{"compound": "H/Ru(0001) (1 ML, fcc hollow)", "system": "Ru atom (bonded to 4 O) of intact adsorbed RuO4, adsorbate coverage of 0.99 per nm²", "method": "RPBE ΔSCF on r²SCAN+rVV10 geometries", "remark": "its lab check passed, but had no case like this; at best metastable, as a reacted form is lower; less sure for a transition metal in a compound", "Ru 3d5/2 BE (vs. EF, one-point calibration to experiment) [eV]": 283.19, "Ru 3d5/2 core-level shift with respect to the substrate line [eV]": 3.20}